Computed values

r2SCAN+rVV10 predicts that CaSeO3 [P21/c] has an electron occupation of the 4p subshell per selenium atom of 2.1, a band center ε_4p − E_VBM of occupied Se states of -4.74 eV, an electron occupation of the 2p subshell per oxygen atom of 5.0 and a band center ε_2p − E_VBM of occupied O states of -2.50 eV.
r2SCAN gives GdIr2Si2 [P4/nmm] an electron occupation of the 3p subshell per silicon atom of 2.7 and an occupied Si 3p band centre relative to EF of -4.26 eV.
r2SCAN gives Cu2Nb3Se6 [Cmc21] an electron occupation of the 3d subshell per copper atom of 9.7, an occupied Cu 3d band centre relative to EF of -2.58 eV, an electron occupation of the 4d subshell per niobium atom of 4.2, an occupied Nb 4d band centre relative to EF of -2.67 eV, an electron occupation of the 4p subshell per selenium atom of 4.5 and an occupied Se 4p band centre relative to EF of -3.80 eV.
r2SCAN+rVV10 gives C11H10O5 [P21] an electron occupation of the 2p subshell per carbon atom of 2.6, a band center ε_2p − E_VBM of occupied C states of -4.86 eV, an electron occupation of the 1s subshell per hydrogen atom of 0.6, a band center ε_1s − E_VBM of occupied H states of -5.25 eV, an electron occupation of the 2p subshell per oxygen atom of 4.6 and a band center ε_2p − E_VBM of occupied O states of -4.13 eV.